{"formula": "4H-SiC", "sg": "P63mc", "case": "B on C's site next to B on Si's site, 4H polytype, charge 0, Cs symmetry, local vibrational mode: the 2nd highest of 2, mostly of atoms other than the defect's B and B, in a phonon gap", "xc": "RPBE at r2SCAN's lattice", "remark": "its lab check passed, but had no case like this", "mode frequency (harmonic) [cm^-1]": 660}
{"formula": "(0001) surface of β-Si3N4 bearing 6.0 NH2 and 6.0 NH per square nanometer", "case": "band of the symmetric Mo-F stretch of F bonded to Mo (mixed with the motion of the slab's own bonds; one mode per cell) at the reacting site after the step N-H* + MoF6 → N-MoF5* + HF, 1.5 nm² cell", "xc": "rev-vdW-DF2", "remark": "such values missed their lab check in r2SCAN+rVV10; other bonds also changed, which the equation doesn't show; the product may have lower forms; less sure, as it couples to atoms that were held", "harmonic normal-mode frequency [cm^-1]": 627}
{"formula": "clean monoclinic HfO2(-111) surface", "case": "band of the symmetric N-C stretch of CH3 bonded to N (the lower in wavenumber of 2 such; one mode per cell) at the reacting site after the step SiMe2(NMe2)2 → SiMe2(NMe2)* + NMe2*, 1.3 nm² cell", "xc": "r2SCAN+rVV10", "remark": "such values missed their lab check in r2SCAN+rVV10; the product may have lower forms", "harmonic normal-mode frequency [cm^-1]": 943, "harmonic frequency with H replaced by D [cm^-1]": 823}
{"formula": "low-cristobalite SiO2(101) (single-silanol coverage: 4.9 nm⁻²)", "case": "band of the O-H stretch of weakly hydrogen-bonded OH bonded to In and Si (one mode per cell) at the reacting site before the step In-O-H* + HfCl4 → In-O-HfCl3* + HCl (earlier: InMe3 binds at O-H and loses Me as CH4, then H2O replaces the grafted group's Me with OH, releasing CH4 (twice)), 1.6 nm² cell", "xc": "PBEsol", "remark": "such values missed their lab check in r2SCAN+rVV10", "harmonic normal-mode frequency [cm^-1]": 3124}
{"formula": "H–Si(100)(2×1) with one Si–H bond per dimer atom", "case": "band of the N-C stretch of CH2 bonded to C and N (mixed with the N-C stretch of CH3 bonded to N; one mode per cell) at the reacting site after the step Si-H* + Hf(NEtMe)4 → Si-NEtMe* + HfH(NEtMe)3, 1.2 nm² cell", "xc": "PBEsol", "remark": "the product may have lower forms", "harmonic normal-mode frequency [cm^-1]": 1181}
{"formula": "amorphous InGaZnO4 with 6.9 OH per nm²", "case": "band of the bend of OH bonded to Ga and In (the lower in wavenumber of 2 such; one mode per cell) at the reacting site after the step O-GaMe2* + H2O → O-GaMe(OH)* + CH4 (earlier: GaMe3 binds at O-H and loses Me as CH4), 1.2 nm² cell", "xc": "r2SCAN+rVV10", "remark": "such values missed their lab check in r2SCAN+rVV10; one small patch, and a learned potential made the glass; the product may have lower forms", "harmonic normal-mode frequency [cm^-1]": 776, "harmonic frequency with H replaced by D [cm^-1]": 569}
{"formula": "Ge(100)-(2×1) with 0.5 ML SH and 0.5 ML H (one of each on every dimer, SH all on one side of the row)", "case": "band of the rock of CH3 bonded to N (mixed with the antisymmetric deformation of CH3 bonded to N; the highest in wavenumber of 3 such; 3 modes per cell) at the reacting site after the step S-H* + Hf(NMe2)4 → S-Hf(NMe2)3* + HNMe2, 1.3 nm² cell", "xc": "rev-vdW-DF2", "remark": "the product may have lower forms", "intensity-weighted mean harmonic frequency [cm^-1]": 1243}
{"formula": "hydroxylated α-Al2O3(0001), with 15.3 bridging OH per nm²", "case": "band of the antisymmetric C-H stretch of CH2 bonded to C and Zn (mixed with the antisymmetric C-H stretch of CH3 bonded to C; one mode per cell) at the reacting site after the step O-SiMe3* + ZnEt2 → O-ZnEt* + SiMe3Et (earlier: SiMe3(NMe2) binds at O-H and loses NMe2 as HNMe2), 1.4 nm² cell", "xc": "r2SCAN+rVV10", "remark": "such values missed their lab check in r2SCAN+rVV10; the product may have lower forms", "harmonic normal-mode frequency [cm^-1]": 3056, "anharmonic frequency (Morse estimate) [cm^-1]": 2924, "harmonic frequency with H replaced by D [cm^-1]": 2261}